Calculated properties

| Formula | Space group | Case | Method | Remark | Result | observed |
|---|---|---|---|---|---|---|
| TlSc15Ta16O64 | C2, monoclinic | - | r²SCAN | - | magnetic moment per atom 0.00 Bohr magnetons per atom | - |
| Mg2Ge2As3P | C2 | - | a search for surface states (r²SCAN) | - | computed energy depth to which empty surface states extend into the bandgap 0.57 eV; computed extent of occupied surface states into the band gap 0.00 eV; computed part of the energy gap E_g taken up by surface states 0.57 eV | - |
| ZnHf4N3 | P63/mmc, hexagonal | dilute limit of B doping | r²SCAN | - | ΔH_sol(B on N site) -1.47 eV; E_sol(B_N) at the solubility limit -0.01 eV; ΔV per B-for-N substitution 4.6 Å3 | - |
| rhombohedral Bi2Te3 | R-3m | - | r²SCAN | - | E_form -0.27 eV/atom | formation enthalpy -78.7 kJ/mol (hexagonal, 298 K) |
| Hf4InN2 | Cmcm, orthorhombic | - | r²SCAN | - | shear modulus G 94 GPa; elastic modulus (E) 240 GPa | - |
| TiRh4In3 | I4/mmm, tetragonal | - | r²SCAN, from the Fermi surface | - | direction-averaged plasma frequency 3.90 eV | - |
| Ni5Pd2(130) surface | Ibam, orthorhombic | - | r²SCAN | - | work function φ 4.67 eV | - |
| Ba7Sr5Mo4N16 | P21 | (001) surface | r²SCAN | - | surface energy γ 0.91 J m-2 | - |
| Ti3NiZn2 | P-3m1 | (21-32) surface | r²SCAN+rVV10 | - | surface energy γ 2.13 J m-2 | - |
| BiAlSe3 | Ama2, orthorhombic | - | HSE06+D3 | - | atomic volume 27.4 Å³/atom | - |
| La12Ni6Ge | Im-3, cubic | - | r²SCAN | - | shear modulus G 7 GPa; elastic modulus (E) 20 GPa | - |
| BiSb2Te3 | P-3m1, trigonal | - | r²SCAN | - | shear modulus G 15 GPa; elastic modulus (E) 37 GPa | - |
| NaSr15Co8Nb8O48(111) surface | F-43m, cubic | nonmagnetic calculation | r²SCAN+U | - | surface energy γ 1.77 J m-2 | - |
| Cu2GeSe2S | Cmc21, orthorhombic | - | HSE | - | computed band gap 1.02 eV | - |
| Th2Al3Si4 | Cmce | (111) surface | r²SCAN | - | surface energy γ 1.05 J m-2 | - |
| Hf2NiAl3(12-32) surface | R-3m, rhombohedral | nonmagnetic calculation | r²SCAN | - | surface energy γ 2.14 J m-2 | - |
| Y3Ti5N8 | R-3m, rhombohedral | neutral V_N defect | r²SCAN | - | change in net spin moment caused by a single vacancy 0.00 μB | - |
| V6CoSi(100) surface | Pm-3, cubic | nonmagnetic calculation | r²SCAN | - | surface energy γ 2.74 J m-2 | - |
| Sc6TeSe5 | P-6m2, hexagonal | - | r²SCAN | - | atomic volume 21.1 Å³/atom | - |
| La5Bi3 | P63/mcm | - | r²SCAN | - | bulk modulus 52 GPa | - |
| Y5Si4 | Pnma, orthorhombic | - | r²SCAN | the magnetic order is undecided | magnetic moment per atom 0.26 Bohr magnetons per atom | - |
| LiNiSb | F-43m | - | r²SCAN | - | magnetic moment per atom 0.00 Bohr magnetons per atom | - |
| Sc2AlSe | Cmcm, orthorhombic | - | r²SCAN | - | bulk modulus 80 GPa | - |
| Sc6IrO12 | R-3, rhombohedral | - | HSE | - | computed band gap 2.02 eV | - |
| Ca5In2Sb6 | Pbam, orthorhombic | - | r²SCAN | - | magnetic moment per atom 0.00 Bohr magnetons per atom | - |
| Y3MgIn2 | P-3m1, trigonal | - | r²SCAN+rVV10 | - | computed band gap 0.00 eV | - |
| K3In2Te4 | P1, triclinic | - | r²SCAN+rVV10 | - | ρ 3.99 g/cc; formation energy with respect to competing phases 60 meV/atom; cohesive energy per atom 2.89 eV/atom | - |
| RbGdO2 | R-3m, rhombohedral | - | r²SCAN | - | ρ 6.44 g/cc; formation energy with respect to competing phases -113 meV/atom; cohesive energy per atom 5.48 eV/atom | - |
| Cu2ZnSiTeSe3 | P1, triclinic | neutral V_Zn defect | r²SCAN | - | change in net spin moment caused by a single vacancy 0.00 μB | - |
| ScPdGa | Pnma | (210) surface | GGA-PBEsol | - | surface energy γ 1.41 J m-2 | - |
| MoB3 | R-3m, rhombohedral | - | GGA-PBEsol | - | bulk modulus 283 GPa | - |
| MnFeGaO4 | Imma, orthorhombic | - | r²SCAN+U | - | ρ 5.33 g/cc; formation energy with respect to competing phases 64 meV/atom | - |